{"formula": "monoclinic SnSi2C3", "sg": "Cm", "case": "(001) plane strained biaxially by +0.75%", "xc": "PBE", "longest distance from Sn to its first shell of neighbours [Å]": 2.172, "strain normal to the (001) plane [%]": -0.223}
{"formula": "GaAlPSb", "sg": "Pmm2", "case": "-2% biaxial strain in the (010) plane", "xc": "PBEsol", "energy relative to the unstrained cell [meV/atom]": 8.364, "mean in-plane stress, positive in tension [GPa]": -2.793}
{"formula": "orthorhombic LiInOTe", "sg": "Pmm2", "xc": "PBE", "transverse speed of sound in a polycrystal [km/s]": 1.602, "elastic Debye temperature [K]": 190.9}
{"formula": "hexagonal Ba2CuTe3", "sg": "P-6", "xc": "SCAN", "remark": "doubtful: it includes the strain energy of another functional's geometry", "formation energy [eV/atom]": -0.9}
{"formula": "orthorhombic FeB", "sg": "Pnma", "case": "under uniaxial strain of -4.5% in the [100] direction, other dimensions fixed", "xc": "CHGNet 0.3.0 (machine-learned potential)", "energy relative to the unstrained cell [meV/atom]": 12.91, "uniaxial stress, positive in tension [GPa]": -12.36}
{"formula": "orthorhombic Sr2GaMnO5F", "sg": "Pmmm", "xc": "PBEsol", "remark": "not the ground state", "formation energy [eV/atom]": -2.5}
{"formula": "SnSiO4", "sg": "Cmmm", "case": "-1.5% biaxial strain in the (010) plane", "xc": "GW (G0W0 from LDA)", "calculated band gap [eV]": 4.8}
{"formula": "orthorhombic WAg", "sg": "Cmmm", "xc": "PET-OMat-S (machine-learned potential)", "lowest optical phonon at the zone centre (negative if imaginary) [cm⁻¹]": -56.96}
{"formula": "2H-AlP", "case": "at 1.5 GPa", "xc": "PBE+D3", "lowest optical phonon at the zone centre (negative if imaginary) [cm⁻¹]": 98.60, "mean electronic relative permittivity": 8.146, "measured": "AlP (F-43m) at ambient pressure: electronic permittivity = 7.54"}
{"formula": "cubic InSb", "sg": "Pa-3", "xc": "CHGNet 0.3.0 (machine-learned potential)", "lowest optical phonon at the zone centre (negative if imaginary) [cm⁻¹]": 25.13}
{"formula": "hexagonal HfSe2", "sg": "P63/mmc", "xc": "LDA", "remark": "doubtful", "density of states within about 0.2 eV of the Fermi level [states/eV per atom]": 0.189}
{"formula": "monoclinic Pb7GeO8", "sg": "Cm", "xc": "LDA", "remark": "doubtful: it includes the strain energy of another functional's geometry", "formation energy [eV/atom]": -1.3}